First-principles data

aqueous cleavage of the Si-O bond of SiH(SiH3)2-OH (a cluster model of silicon) by F⁻, 3 further explicit waters, etchant at 1 mol/L, associative path by r2SCAN-D4/SMD//B3LYP-D4 (remark: this method missed its lab check; rough, as its top isn't a saddle) => log10 of the Eyring rate constant per bond (s⁻¹) at 25 °C and 1 M etchant -1.8
wet-etch reaction in which aqueous HF$_2$⁻ breaks the Si-Si bond of silicon modeled as a SiF$_3$-SiH$_2$F cluster, 3 further explicit waters, etchant at 1 mol/L, associative path by PBE0-D3(BJ)/SMD//B3LYP-D4 (remark: this method missed its lab check; the change with temperature is unreliable) => log10 of the Eyring rate constant per bond (s⁻¹) at 80 °C and 1 M etchant 3.2
Si-O scission by HO$_2$⁻(aq) (no O-O scission in the anion, SiO$_2$ modeled as the cluster Si(OSiH$_3$)(OH)F-OSiH$_3$), 3 further explicit waters, etchant at 1 mol/L, associative path by r2SCAN-D4/SMD//B3LYP-D4 (remark: this method missed its lab check; the change with temperature is unreliable) => log10 of the Eyring rate constant per bond (s⁻¹) at 80 °C and 1 M etchant 3.6
rupture of the Si-O bond of Si(OH)$_2$-O in cyclic Si(OH)$_2$O(SiH$_2$O)$_4$ by H$_2$PO$_4$⁻ in water, Si(OH)$_2$O(SiH$_2$O)$_4$ serving as a cluster model of SiO$_2$, 3 further explicit waters, etchant at 1 mol/L, associative path by LC-ωPBE-D3(BJ)/SMD//B3LYP-D4 (remark: this method missed its lab check; the change with temperature is unreliable) => log10 of the Eyring rate constant per bond (s⁻¹) at 80 °C and 1 M etchant 4.6, log10 of the Eyring rate constant per bond (s⁻¹) at 160 °C and 1 M etchant 4.1
the aqueous cleavage of the Si-C bond of Si(OSiH3)(OH)2-CH3 (a cluster model of a low-k organosilicate) by OH⁻ with N(CH3)4⁺, 3 further explicit waters, etchant at 1 mol/L, its parts already together, associative path by LC-ωPBE-D3(BJ)/SMD//B3LYP-D4 (remark: this method missed its lab check; the change with temperature is unreliable; B3LYP-D4 and ωB97M-V disagree, so the saddle may be misplaced) => common logarithm of the transition-state theory (TST) rate per bond per second with 1 molar pre-associated etchant at 80 °C -8.4
Si–O bond scission in SiF$_3$-OSi(OH)$_3$, a molecular model of SiO$_2$, via acidic hydrolysis with H$_3$O⁺ in water, 1 further explicit water, etchant at 1 mol/L, associative path by DLPNO-CCSD(T)/CBS//B3LYP-D4 plus ωB97M-V/SMD solvation (remark: this method missed its lab check; the change with temperature is unreliable; a lower path may exist; with so few waters the barrier may be far off) => log10 of the Eyring rate constant per bond (s⁻¹) at 80 °C and 1 M etchant -5.0, log10 of the Eyring rate constant per bond (s⁻¹) at 160 °C and 1 M etchant -3.3
cleavage of the Si–O bond of Si(OH)$_3$-OH by F⁻ in water, 2 further explicit waters, etchant at 1 mol/L, associative path by PBE0-D3(BJ)/SMD//B3LYP-D4 (remark: this method missed its lab check; the change with temperature is unreliable) => log10 of the Eyring rate constant per bond (s⁻¹) at 80 °C and 1 M etchant 2.3
the aqueous cleavage of the Si-Si bond of SiH2F-SiH3 (a cluster model of silicon) by water (helped by H3PO4), 3 further explicit waters, etchant at 1 mol/L, associative path by LC-ωPBE-D3(BJ)/SMD//B3LYP-D4 (remark: this method missed its lab check; the change with temperature is unreliable; the vibrations don't confirm a saddle) => log10 of the Eyring rate constant per bond (s⁻¹) at 80 °C and 1 M etchant -5.7, log10 of the Eyring rate constant per bond (s⁻¹) at 160 °C and 1 M etchant -4.0